Compound & Space group & Functional & Result \\
\hline
Ga$_3$Ni$_2$Li & Immm & PBEsol, quasi-harmonic to first order & average linear thermal expansion coefficient at 300 K (PBEsol) 20.6 ppm/°C; average Grüneisen parameter at 300 K (PBEsol) 2.36; (∂P/∂T)_V at 300 K from PBEsol 7.35 MPa/K \\
BaTaNbO6 & P-3 & PBEsol, quasi-harmonic to first order & average linear thermal expansion coefficient at 300 K (PBEsol) 5.7 ppm/°C; PBEsol mean coefficient of linear thermal expansion (CLTE) between 300 and 1000 K 6.7 ppm/°C; average Grüneisen parameter at 300 K (PBEsol) 0.66; (∂P/∂T)_V at 300 K from PBEsol 1.36 MPa/K \\